YSc2InN4 (I-4m2), -1.6% biaxial strain in the (001) plane by r2SCAN -> E_strain 8.223 meV per atom, direction-averaged in-plane stress σip (positive for tension) -6.491 GPa
cubic Li3N (No. 221), +1.5% uniaxial strain along [001] by PET-MAD-S 1.6+D3(BJ) (machine-learned potential) -> E_strain 1.164 meV per atom, σ (uniaxial, tension positive) 1.719 GPa
tetragonal InGaB2N4 (No. 121), +1.6% biaxial strain in the (110) plane by r2SCAN -> E_strain 7.712 meV per atom, direction-averaged in-plane stress σip (positive for tension) 8.543 GPa
rhombohedral Y2In2GaN5 (No. 166), -1.5% biaxial strain in the (10-10) plane by r²SCAN+SOC -> E_strain 5.492 meV per atom, direction-averaged in-plane stress σip (positive for tension) -4.836 GPa
rhombohedral BaSeSO6 (No. 146), +1.6% biaxial strain in the (0001) plane, other dimensions held by rVV10 -> E_strain 1.337 meV per atom, direction-averaged in-plane stress σip (positive for tension) 0.522 GPa
monoclinic Rb3BAs2 (No. 15), +5.4% shear strain between [001] and [010] by r2SCAN -> E_strain 2.335 meV per atom, τ_shear 0.395 GPa
monoclinic In4As2NP (No. 8), +3% uniaxial strain along [001] by r2SCAN -> E_strain 5.367 meV per atom, σ (uniaxial, tension positive) 2.425 GPa
BeTe (F-43m), +2.4% biaxial strain in the (110) plane, other dimensions held by WC -> E_strain 11.15 meV per atom, direction-averaged in-plane stress σip (positive for tension) 3.274 GPa
tetragonal FrCs4HBr4 (No. 87), +1.5% uniaxial strain along [100] by PET-MAD-S 1.6 (machine-learned potential) -> E_strain 0.637 meV per atom, σ (uniaxial, tension positive) 0.257 GPa
cubic Mg2GeO4 (No. 227), -1.5% uniaxial strain along [001] by BLYP -> E_strain 1.462 meV per atom, σ (uniaxial, tension positive) -2.955 GPa
spinel CdIn2O4, +1% biaxial strain in the (110) plane by PBEsol -> E_strain 1.830 meV per atom, direction-averaged in-plane stress σip (positive for tension) 2.116 GPa
TlHfS2Cl (P21/m), -3% uniaxial strain along [010] by PBEsol -> E_strain 6.384 meV per atom, σ (uniaxial, tension positive) -2.712 GPa
orthorhombic Na2PbI4 (No. 65), +2.4% biaxial strain in the (001) plane by PBEsol -> E_strain 2.638 meV per atom, direction-averaged in-plane stress σip (positive for tension) 0.446 GPa
monoclinic MgB2SeS3 (No. 8), +2.25% biaxial strain in the (100) plane, other dimensions held by r2SCAN -> E_strain 7.145 meV per atom, direction-averaged in-plane stress σip (positive for tension) 2.689 GPa
rhombohedral MgHg6Se5Te2 (No. 160), -2.4% biaxial strain in the (0001) plane, other dimensions held by r2SCAN -> E_strain 12.45 meV per atom, direction-averaged in-plane stress σip (positive for tension) -2.829 GPa
trigonal Na2PdC2 (No. 164), -1.2% uniaxial strain along [0001] by PET-MAD-S 1.6+D3(BJ) (machine-learned potential) -> E_strain 2.983 meV per atom, σ (uniaxial, tension positive) -4.617 GPa
GaAl4AsSb4 (R3m), +1.5% biaxial strain in the (0001) plane by PBEsol -> E_strain 4.296 meV per atom, direction-averaged in-plane stress σip (positive for tension) 1.616 GPa
orthorhombic HfRhNiCu (No. 47), +1.6% biaxial strain in the (001) plane, other dimensions held by PET-OMat-S (machine-learned potential) -> E_strain 8.927 meV per atom, direction-averaged in-plane stress σip (positive for tension) 6.122 GPa
diamond (C), +3% biaxial strain in the (110) plane by LDA -> E_strain 37.72 meV per atom, direction-averaged in-plane stress σip (positive for tension) 34.42 GPa
AgAlS2 (P3m1), +1.12% shear strain between [0001] and [11-20] by PBEsol+D3(BJ) -> E_strain 0.089 meV per atom, τ_shear 0.145 GPa
orthorhombic GaBiO4 (No. 65), +6.75% shear strain between [100] and [001] by SCAN -> E_strain 11.04 meV per atom, τ_shear 4.323 GPa
rhombohedral Ga3AlN3P (No. 160), +1% biaxial strain in the (0001) plane by r2SCAN -> E_strain 2.906 meV per atom, direction-averaged in-plane stress σip (positive for tension) 3.573 GPa
tetragonal CdAs2 (No. 98), +1.6% uniaxial strain along [001] by r2SCAN -> E_strain 1.325 meV per atom, σ (uniaxial, tension positive) 1.045 GPa
A15 V3Au (Pm-3n), +1.2% biaxial strain in the (001) plane by PBEsol -> E_strain 5.044 meV per atom, direction-averaged in-plane stress σip (positive for tension) 4.802 GPa
rhombohedral CaY2SnO6 (No. 146), +4.5% biaxial strain in the (10-10) plane by r2SCAN -> E_strain 35.77 meV per atom, direction-averaged in-plane stress σip (positive for tension) 8.892 GPa
orthorhombic Ca3SeC3 (No. 65), +1.5% uniaxial strain along [010], other dimensions held by MS1 -> E_strain 2.381 meV per atom, σ (uniaxial, tension positive) 2.505 GPa
Mg2SnPbS2Se2 (Cm), -1% uniaxial strain along [001] by r²SCAN+rVV10+SOC -> E_strain 0.417 meV per atom, σ (uniaxial, tension positive) -0.581 GPa
trigonal Ga2PAs (No. 156), +0.5% biaxial strain in the (0001) plane by r2SCAN -> E_strain 0.577 meV per atom, direction-averaged in-plane stress σip (positive for tension) 0.976 GPa
orthorhombic YAlO3 (No. 74), -1% uniaxial strain along [100] by SCAN+rVV10 -> E_strain 1.345 meV per atom, σ (uniaxial, tension positive) -3.787 GPa
trigonal SrBeSbH (No. 156), -3% uniaxial strain along [0001] by LDA -> E_strain 3.882 meV per atom, σ (uniaxial, tension positive) -2.326 GPa
monoclinic RbK3Zn2As2H2 (No. 6), -1.2% uniaxial strain along [001] by SevenNet-l3i5+D3(BJ) (machine-learned potential) -> E_strain 0.102 meV per atom, σ (uniaxial, tension positive) -0.103 GPa
orthorhombic SiS2 (No. 72), +1.8% shear strain between [100] and [010] by r²SCAN+D3(BJ) -> E_strain 0.276 meV per atom, τ_shear 0.202 GPa